First-principles data

Within PBEsol, Ag4Al3GaO8 (No. 166) is found to have a density of 6.581 g/cm³, a mean distance to the nearest neighbour of 1.967 Å, a lattice constant a of 5.819 Å, a lattice constant c of 18.33 Å, a mean distance from Ga to its 6 nearest neighbours of 1.984 Å and a mean distance from Al to its 6 nearest neighbours of 1.925 Å. Within PBEsol, a (110)-oriented zinc-blende ZnS surface (No. 216) (7.6 Å slab) is found to have a mean distance to the nearest neighbour of 2.266 Å, a distance between the film's outermost nuclei of 6.000 Å and a shortest distance between two atoms of 2.250 Å. Within PBEsol, the V_Nb⁰ defect in Li2TaNbO6 (No. 148) (40-atom cell, chemical potentials of the pure elements) is found to have a defect formation energy of 18.5 eV. The V_Ru⁰ defect in RuAl2 (No. 139) (27-atom supercell at -0.5% equibiaxial strain parallel to (001), Ru-rich growth conditions) was studied in PBEsol, where its defect formation energy equals 2.8 eV. Within PET-OMAD-S (machine-learned potential), Na2Cd3Se2S2 (Cmm2) is found to have a volume of 26 Å³ per atom. Zr4RuPt3Si4 (No. 6) was studied in PBE, where its lattice constant a equals 6.639 Å, its lattice constant b equals 3.934 Å and its lattice constant c equals 7.559 Å. The Ge_Se⁰ defect (next to 3 Sb) in a sheet of GeSb2Se2Te2 (calculated in a cell of 28 atoms) was studied in PBEsol (remark: doubtful), where its work function equals 5.5 eV. Within PBEsol, MgCr2Se4 (No. 227) is found to have a bulk modulus of 73 GPa.